Within PBEsol, tetragonal As1 Cl5 Fr2 O1 (I4mm) is found to have a C44 of 6.98 GPa, a max. Γ phonon freq. (computed cell) of 848.7 cm^-1, a ν_VRH of 0.288, an aggregate compressional wave velocity VP of 2.061 km s⁻¹, a polycrystalline shear wave velocity of 1.124 km s⁻¹ and a Debye temperature ΘD from the average sound velocity of 120.5 K. Within PET-MAD-S 1.6 (machine-learned potential), tetragonal Ga1 Rh2 V1 (P4/mmm) is found to have a C44 of 101.4 GPa, a ν_VRH of 0.320, an aggregate compressional wave velocity VP of 5.585 km s⁻¹, a polycrystalline shear wave velocity of 2.873 km s⁻¹ and a Debye temperature ΘD from the average sound velocity of 401.7 K. tetragonal Cd1 P2 (I4_122) was studied in PET-OMAD-S (machine-learned potential), where its C44 equals 41.52 GPa, its max. Γ phonon freq. (computed cell) equals 447.1 cm^-1 and its ν_VRH equals 0.277. tetragonal Cd1 Pb1 Sb2 (I-42d) was studied in MACE-MPA-0 (machine-learned potential), where its C44 equals 15.90 GPa, its max. Γ phonon freq. (computed cell) equals 155.4 cm^-1, its ν_VRH equals 0.383, its aggregate compressional wave velocity VP equals 2.918 km s⁻¹, its polycrystalline shear wave velocity equals 1.270 km s⁻¹ and its Debye temperature ΘD from the average sound velocity equals 128.6 K. Within SevenNet-l3i5 (machine-learned potential), rhombohedral Hf2 Mg3 (R-3m) is found to have a C44 of 16.64 GPa, a ν_VRH of 0.336, an aggregate compressional wave velocity VP of 3.356 km s⁻¹, a polycrystalline shear wave velocity of 1.669 km s⁻¹ and a Debye temperature ΘD from the average sound velocity of 195.7 K. Within PET-MAD-S 1.6 (machine-learned potential), Lu2In3Ga3N8 (P3m1) is found to have a C44 of 42.81 GPa, a ν_VRH of 0.334, an aggregate compressional wave velocity VP of 5.454 km s⁻¹, a polycrystalline shear wave velocity of 2.726 km s⁻¹ and a Debye temperature ΘD from the average sound velocity of 375.9 K. Within MACE-MPA-0 (machine-learned potential), tetragonal Al5 Ir4 Ta1 (P4/mmm) is found to have a C44 of 129.9 GPa, a ν_VRH of 0.316, an aggregate compressional wave velocity VP of 5.396 km s⁻¹, a polycrystalline shear wave velocity of 2.799 km s⁻¹ and a Debye temperature ΘD from the average sound velocity of 385.3 K. Within PET-OMAD-S (machine-learned potential), NaAsSe2 (R3m) is found to have a C44 of 13.04 GPa, a ν_VRH of 0.301, an aggregate compressional wave velocity VP of 3.850 km s⁻¹, a polycrystalline shear wave velocity of 2.055 km s⁻¹ and a Debye temperature ΘD from the average sound velocity of 240.2 K. NbCoSi (F-43m) was studied in PBEsol, where its C44 equals 114.6 GPa, its ν_VRH equals 0.268, its aggregate compressional wave velocity VP equals 7.255 km s⁻¹, its polycrystalline shear wave velocity equals 4.085 km s⁻¹ and its Debye temperature ΘD from the average sound velocity equals 555.5 K. trigonal Li1 Na1 S4 V2 (P-3m1) was studied in PET-OMAD-S (machine-learned potential), where its C44 equals 46.55 GPa, its ν_VRH equals 0.234, its aggregate compressional wave velocity VP equals 6.536 km s⁻¹, its polycrystalline shear wave velocity equals 3.852 km s⁻¹ and its Debye temperature ΘD from the average sound velocity equals 515.9 K. tetragonal Mo5 Nb3 (P4mm) was studied in PBEsol, where its C44 equals 76.36 GPa, its ν_VRH equals 0.324, its aggregate compressional wave velocity VP equals 6.156 km s⁻¹, its polycrystalline shear wave velocity equals 3.141 km s⁻¹ and its Debye temperature ΘD from the average sound velocity equals 415.2 K. rhombohedral Al1 Ga2 In1 Sb4 (R3m) was studied in PBEsol, where its C44 equals 23.92 GPa, its ν_VRH equals 0.272, its Vickers hardness HV from an empirical formula equals 3.983 GPa, its aggregate compressional wave velocity VP equals 3.997 km s⁻¹, its polycrystalline shear wave velocity equals 2.235 km s⁻¹ and its Debye temperature ΘD from the average sound velocity equals 237.9 K. Within PET-MAD-S 1.6 (machine-learned potential), rhombohedral N3 Rb1 (R-3m) is found to have a C44 of 4.02 GPa, a ν_VRH of 0.347, an aggregate compressional wave velocity VP of 3.166 km s⁻¹, a polycrystalline shear wave velocity of 1.534 km s⁻¹ and a Debye temperature ΘD from the average sound velocity of 178.7 K. Cd2SnGeP4 (I-4) was studied in PET-MAD-S 1.6 (machine-learned potential), where its C44 equals 42.09 GPa, its ν_VRH equals 0.297, its aggregate compressional wave velocity VP equals 4.784 km s⁻¹, its polycrystalline shear wave velocity equals 2.571 km s⁻¹ and its Debye temperature ΘD from the average sound velocity equals 296.4 K. rhombohedral Ba1 Pt1 Sr1 Zn1 (R3m) was studied in SevenNet-l3i5 (machine-learned potential), where its C44 equals 0.89 GPa, its ν_VRH equals 0.343, its aggregate compressional wave velocity VP equals 1.859 km s⁻¹, its polycrystalline shear wave velocity equals 0.909 km s⁻¹ and its Debye temperature ΘD from the average sound velocity equals 91.03 K. Within SevenNet-0 (machine-learned potential), tetragonal As3 Ge1 Hf2 (P-4m2) is found to have a C44 of 13.92 GPa, a ν_VRH of 0.390, an aggregate compressional wave velocity VP of 4.059 km s⁻¹, a polycrystalline shear wave velocity of 1.726 km s⁻¹ and a Debye temperature ΘD from the average sound velocity of 217.8 K. tetragonal Al4 Cu1 Mo1 (I4/mmm) was studied in PET-MAD-S 1.6 (machine-learned potential), where its C44 equals 60.41 GPa, its ν_VRH equals 0.259, its aggregate compressional wave velocity VP equals 6.229 km s⁻¹, its polycrystalline shear wave velocity equals 3.551 km s⁻¹ and its Debye temperature ΘD from the average sound velocity equals 452.7 K. Within PBEsol, hexagonal Na1 Pb1 Sb1 (P6_3mc) is found to have a C44 of 13.70 GPa, a ν_VRH of 0.325, an aggregate compressional wave velocity VP of 2.299 km s⁻¹, a polycrystalline shear wave velocity of 1.171 km s⁻¹ and a Debye temperature ΘD from the average sound velocity of 123.5 K. hexagonal In1 O2 S1 Ti4 (P-6m2) was studied in PBEsol, where its C44 equals 100.4 GPa, its ν_VRH equals 0.285, its aggregate compressional wave velocity VP equals 6.661 km s⁻¹, its polycrystalline shear wave velocity equals 3.655 km s⁻¹ and its Debye temperature ΘD from the average sound velocity equals 515.4 K. tetragonal Ag1 As1 Ga2 Se2 (I-4m2) was studied in PET-MAD-S 1.6 (machine-learned potential), where its C44 equals 26.45 GPa, its ν_VRH equals 0.316, its aggregate compressional wave velocity VP equals 3.997 km s⁻¹, its polycrystalline shear wave velocity equals 2.072 km s⁻¹ and its Debye temperature ΘD from the average sound velocity equals 238.5 K. rhombohedral Au1 Ba1 Pd2 (R-3m) was studied in PET-OMAD-S (machine-learned potential), where its C44 equals 6.33 GPa and its ν_VRH equals 0.318. Within PET-OMat-S (machine-learned potential), trigonal C1 N2 Ta5 Zr1 (P3m1) is found to have a C44 of 94.68 GPa, a ν_VRH of 0.306, an aggregate compressional wave velocity VP of 5.159 km s⁻¹, a polycrystalline shear wave velocity of 2.728 km s⁻¹ and a Debye temperature ΘD from the average sound velocity of 376.2 K. BaPdIn (P-6m2) was studied in LDA, where its C44 equals 16.83 GPa. tetragonal Ir1 Pd1 Pt2 (P4/mmm) was studied in PET-OMat-S (machine-learned potential), where its C44 equals 95.43 GPa, its ν_VRH equals 0.354, its aggregate compressional wave velocity VP equals 4.186 km s⁻¹, its polycrystalline shear wave velocity equals 1.992 km s⁻¹ and its Debye temperature ΘD from the average sound velocity equals 269.1 K.